Q: What does r2SCAN give for IrRh2Al4 (Cmmm)?
A: The bulk elastic modulus is 184 GPa.

Q: What does CHGNet 0.3.0 (machine-learned potential) give for MnHfF6 (R-3)?
A: The bulk elastic modulus is 20 GPa.

Task: estimate the PET-OMat-S (machine-learned potential) result for La3Ni4In2 (C2/m).
Answer: bulk elastic modulus 72 GPa

Task: estimate the MACE-MPA-0 (machine-learned potential) result for Ba2NiCu (R3m).
Answer: bulk elastic modulus 11 GPa

Task: estimate the PBEsol result for AgHg2GaSe2S2 (Fmm2).
Answer: bulk elastic modulus 60 GPa

Task: estimate the MACE-MPA-0 (machine-learned potential) result for Fe3Co5Ni2 (Cm).
Answer: bulk elastic modulus 166 GPa

Task: estimate the EAM (force field) result for Zr7TiCo2Ag6 (I4mm).
Answer: bulk elastic modulus 119 GPa

Task: estimate the PET-OMat-S (machine-learned potential) result for Fe8Pt2NiPd (C2/m).
Answer: bulk elastic modulus 155 GPa

Q: What does PBEsol give for CoCu6 (R-3m)?
A: The bulk elastic modulus is 177 GPa.

Experiment gives BaCuO2 (Im-3m) a bulk modulus of 114 GPa.
Task: estimate the MACE-MPA-0 (machine-learned potential) result for BaCuO2 (P3_121).
Answer: bulk elastic modulus 75 GPa

Q: What does PBEsol give for Sc6Ir5Pt (Cmmm)?
A: The bulk elastic modulus is 178 GPa.

Q: What does PET-OMAD-S (machine-learned potential) give for In6P2As3Sb (Pmm2)?
A: The bulk elastic modulus is 54 GPa.

Q: What does PET-OMat-S (machine-learned potential) give for SrPdP (P2_13)?
A: The bulk elastic modulus is 73 GPa.

Q: What does r2SCAN give for Zr4GaCo (I422)?
A: The bulk elastic modulus is 119 GPa.

Task: estimate the Stillinger-Weber (force field) result for Hg2Zn2S3Se (Cm).
Answer: bulk elastic modulus 72 GPa

Task: estimate the MACE-MPA-0 (machine-learned potential) result for HfNbCrN3 (C2/m) (remark: not the ground state).
Answer: bulk elastic modulus 202 GPa

Q: What does PBEsol give for Mg2VO4 (Fd-3m)?
A: The bulk elastic modulus is 163 GPa.

Q: What does PET-OMat-S (machine-learned potential) give for MgRhNiIn (F-43m)?
A: The bulk elastic modulus is 122 GPa.

Q: What does PBEsol give for Zr2PtGe (P2_1/m)?
A: The bulk elastic modulus is 154 GPa.

Task: estimate the PBEsol result for SrScAs (P4/nmm).
Answer: bulk elastic modulus 24 GPa

Q: What does MACE-MPA-0 (machine-learned potential) give for In8Ga (I4/mmm) (remark: doubtful: it relaxed to a cell whose proportions differ from the given one's by over 8%)?
A: The bulk elastic modulus is 33 GPa.

Task: estimate the PBEsol result for Cs2AgPbBrCl5 (I4).
Answer: bulk elastic modulus 31 GPa

Q: What does PET-OMat-S (machine-learned potential) give for In5GeSe2S2 (C2/m)?
A: The bulk elastic modulus is 40 GPa.

Task: estimate the PET-MAD-S 1.6 (machine-learned potential) result for Cu2In2S3Te (C2).
Answer: bulk elastic modulus 63 GPa

Task: estimate the PBEsol result for Cu2Fe2Co2SnGe3 (Pmm2).
Answer: bulk elastic modulus 160 GPa

Q: What does MACE-MPA-0 (machine-learned potential) give for Ni3AgSn2Sb (Cm)?
A: The bulk elastic modulus is 88 GPa.

Task: estimate the MACE-MPA-0 (machine-learned potential) result for Sr2MoWO8 (I-4m2).
Answer: bulk elastic modulus 60 GPa

Q: What does HSE06 give for PdPt3In4 (Im-3m)?
A: The bulk elastic modulus is 152 GPa.

Q: What does PBEsol give for BaGe3 (I4/mmm)?
A: The bulk elastic modulus is 52 GPa.

Q: What does PBEsol give for Cs3RbPd2Se4 (Cm)?
A: The bulk elastic modulus is 29 GPa.

Task: estimate the PET-OMAD-S (machine-learned potential) result for GaAlSTeSe (P1).
Answer: bulk elastic modulus 27 GPa

Task: estimate the Stillinger-Weber (force field) result for Zn3STe2 (Cc).
Answer: bulk elastic modulus 84 GPa